{"formula": "scandium metaphosphate (ScP3O9)", "sg": "Cc", "xc": "r2SCAN", "remark": "signs depend on the cell's orientation", "piezoelectric modulus e11 [C m⁻²]": 0.09, "piezoelectric modulus e12 [C m⁻²]": 0.18, "piezoelectric modulus e13 [C m⁻²]": 0.10, "piezoelectric modulus e15 [C m⁻²]": 0.01, "piezoelectric modulus e24 [C m⁻²]": -0.09, "piezoelectric modulus e26 [C m⁻²]": -0.04}
{"formula": "AgGa5S8", "sg": "P-42m", "xc": "r2SCAN", "remark": "signs depend on the cell's orientation", "piezoelectric modulus e14 [C m⁻²]": -0.12, "piezoelectric modulus e36 [C m⁻²]": -0.14}
{"formula": "Cu2Sc2O5", "sg": "Pna21", "xc": "r²SCAN and HSE06", "remark": "signs depend on the cell's orientation", "piezoelectric modulus e15 [C m⁻²]": -0.01, "piezoelectric modulus e24 [C m⁻²]": 0.00, "piezoelectric modulus e31 [C m⁻²]": -0.13, "piezoelectric modulus e32 [C m⁻²]": -0.06, "piezoelectric modulus e33 [C m⁻²]": -0.05}
{"formula": "Cs2V5O13", "sg": "I4mm", "xc": "r²SCAN+U and HSE06", "remark": "signs depend on the cell's orientation", "piezoelectric modulus e15 [C m⁻²]": -0.08, "piezoelectric modulus e31 [C m⁻²]": -0.24, "piezoelectric modulus e33 [C m⁻²]": -0.07}